Calculated properties

| Compound | Symmetry | Theory | Result |
|---|---|---|---|
| rhombohedral potassium iodate | R3m | r²SCAN | average Bader charge of K 0.89 e; average Bader charge of I 2.68 e; average Bader charge of O -1.19 e |
| orthorhombic Hf3Co4Si4 | Immm | r²SCAN | average Bader charge of Hf 1.64 e; average Bader charge of Co -0.60 e; average Bader charge of Si -0.63 e |
| cubic LaAgAuIn | F-43m | r²SCAN | average Bader charge of La 1.53 e; average Bader charge of Ag -0.54 e; average Bader charge of Au -1.10 e; average Bader charge of In 0.10 e |
| hexagonal Ta2VB6 | P6/mmm | r²SCAN | average Bader charge of Ta 1.56 e; average Bader charge of V 1.26 e; average Bader charge of B -0.73 e |
| monoclinic Fe5Si | C2/m | r²SCAN | average Bader charge of Fe 0.05 e; average Bader charge of Si -0.24 e |
| Th6Mg23 | Fm-3m | r²SCAN | average Bader charge of Th 0.11 e; average Bader charge of Mg -0.03 e |
| monoclinic Tb5O4(SeO3)2Cl3 | C2/m | r²SCAN | average Bader charge of Tb 2.22 e; average Bader charge of Se 2.13 e; average Bader charge of Cl -0.77 e; average Bader charge of O -1.30 e |
| triclinic Y11Nb3O24 | P1 | r²SCAN | average Bader charge of Y 2.24 e; average Bader charge of Nb 2.86 e; average Bader charge of O -1.38 e |
| monoclinic Ca2MnGeO6 | P21/c | r2SCAN+U | average Bader charge of Ca 1.60 e; average Bader charge of Mn 2.03 e; average Bader charge of Ge 2.55 e; average Bader charge of O -1.30 e |
| monoclinic Y4Al2P | C2/m | r²SCAN | average Bader charge of Y 1.47 e; average Bader charge of Al -1.85 e; average Bader charge of P -2.19 e |
| monoclinic C9H19ClN2O2S2Si | Pc | r2SCAN+rVV10 | average Bader charge of Cl -0.79 e |
| orthorhombic BaPtCuAl5 | Imm2 | r²SCAN | average Bader charge of Ba 1.17 e; average Bader charge of Pt -4.20 e; average Bader charge of Cu -2.60 e; average Bader charge of Al 1.13 e |